rev-vdW-DF2 gives Hf(CH3)2Cp adsorbed on Si-terminated HfSi(210) (axes b < c < a) an adsorbate net charge from Bader charge analysis of -0.01 e, an adsorbate-induced work function change, one adsorbate per 1.07 nm² of -0.73 eV and a largest harmonic frequency of the adsorbed species of 3151 cm⁻¹.